First-principles data

PBEsol ΔSCF on r²SCAN geometries predicts that Br on O's site in bixbyite In2O3 [Ia-3] (charge +3, atom: In with 4 O at 2.04 to 2.11 Å and 1 Br at 2.57 Å, 2.6 Å from the defect) (remark: such values missed their lab check, which had only other elements) has a ΔE_B(In 3d) relative to the same site in the perfect lattice of 1.54 eV and an In 3d BE shift referenced to the mean over In sites in the pristine host of 1.55 eV.
HSE06 ΔSCF on r²SCAN geometries predicts that an In atom (with a share of the trapped electrons; neighbours O at 2.06, 2.20, 2.32, 2.38 and 2.46 Å; nearest metal In at 2.96 Å; 2.99 Å from the defect) at interstitial H (charge -1; as a hydroxyl; nearest metals In at 2.4 Å, In at 2.5 Å, Ga at 2.8 Å, In at 2.9 Å and In at 3.0 Å) in amorphous In-Ga oxide (In:Ga = 1:1) (remark: not checked against measurements; a learned potential made the glass; it may ionize in a larger cell; metals trap two of the electrons, and in HSE06 such forms are almost never as stable as charge +1; includes a lasting rearrangement of the glass; without the cell's charged background, about 0.2 eV higher per unit of positive charge) has an In 3d core-level binding energy shift relative to the In average in the defect-free film of -0.78 eV.
r²SCAN ΔSCF predicts that an In atom (with a share of the trapped electrons; neighbours O at 2.07 and 2.19 Å; nearest metal Zn at 2.67 Å; 1.97 Å from the defect) at an O vacancy holding one H (charge -1; as H on metal; the missing O was bonded to 3 In and 1 Zn; nearest metals Zn at 1.6 Å, In at 2.0 Å, In at 2.3 Å, In at 2.5 Å and Ga at 3.6 Å) in amorphous InGaZnO4 (remark: not checked against measurements; a learned potential made the glass; metals trap two of the electrons, and in HSE06 such forms are almost never as stable as charge +1; without the cell's charged background, about 0.2 eV higher per unit of positive charge) has an In 3d core-level binding energy shift relative to the In average in the defect-free film of -0.12 eV.
HSE06 ΔSCF on r²SCAN geometries predicts that an In atom (with a share of the trapped electrons; neighbours O at 2.17, 2.18, 2.21 and 2.52 Å; nearest metal Zn at 2.73 Å; 3.26 Å from the defect) at interstitial H (charge -1; as a hydroxyl; nearest metals Zn at 2.3 Å, In at 2.6 Å, In at 2.8 Å, Zn at 2.9 Å and In at 2.9 Å) in amorphous In-Ga-Zn oxide (In:Ga:Zn = 5:1:6) (remark: not checked against measurements; a learned potential made the glass; it may ionize in a larger cell; metals trap two of the electrons, and in HSE06 such forms are almost never as stable as charge +1; without the cell's charged background, about 0.2 eV higher per unit of positive charge) has an In 3d core-level binding energy shift relative to the In average in the defect-free film of -0.72 eV.
HSE06 ΔSCF on r²SCAN geometries gives an In atom (with a share of the trapped electrons; neighbours O at 2.11, 2.17 and 2.19 Å; nearest metal In at 2.91 Å; 3.69 Å from the defect) at interstitial H (charge -1; as a hydroxyl; nearest metals Zn at 2.5 Å, Ga at 2.5 Å, In at 2.8 Å, Zn at 2.8 Å and In at 3.0 Å) in amorphous In-Ga-Zn oxide (In:Ga:Zn = 2:2:1) (remark: not checked against measurements; a learned potential made the glass; metals trap two of the electrons, and in HSE06 such forms are almost never as stable as charge +1; without the cell's charged background, about 0.2 eV higher per unit of positive charge) an In 3d core-level binding energy shift relative to the In average in the defect-free film of -0.19 eV.
r²SCAN ΔSCF gives an In atom (neighbours O at 2.10, 2.12, 2.13, 2.14 and 2.18 Å; nearest metal Zn at 2.97 Å; 2.17 Å from the defect) at an O vacancy (charge +2; the missing O was bonded to 3 In; nearest metals In at 2.2 Å, In at 2.9 Å, In at 3.0 Å, Zn at 3.1 Å and Ga at 3.6 Å) in amorphous In-Ga-Zn oxide (In:Ga:Zn = 2:1:2) (remark: not checked against measurements; a learned potential made the glass; without the cell's charged background, about 0.2 eV higher per unit of positive charge) an In 3d core-level binding energy shift relative to the In average in the defect-free film of 0.44 eV.
LAK ΔSCF on r²SCAN geometries gives an In atom (neighbours O at 2.10, 2.16, 2.16, 2.27 and 2.36 Å; H at 1.84 Å; nearest metal Ga at 2.85 Å; 1.84 Å from the defect) at an O vacancy holding two H (charge 0; as two H on metals; the missing O was bonded to 3 In and 1 Zn; nearest metals Zn at 2.1 Å, In at 2.2 Å, In at 2.3 Å, In at 2.5 Å and Zn at 3.1 Å) in a-In–Ga–Zn–O with cation ratio In:Ga:Zn = 4:2:3 (remark: not checked against measurements; a learned potential made the glass) an In 3d core-level binding energy shift relative to the In average in the defect-free film of 0.14 eV.
PBEsol ΔSCF on r²SCAN geometries predicts that the Zn_Ga defect in CuAu-I ordered InGaAs2 (In and Ga in alternate (001) planes (the real alloy is mostly random), charge -1, atom: In with 4 As at 2.60 to 2.64 Å, 4.1 Å from the defect) (remark: such values missed their lab check, which had only other elements; one k-point can split like atoms by about 0.3 eV) has an E_B(In 3d) − E_B(In 3d, perfect crystal) of -0.24 eV.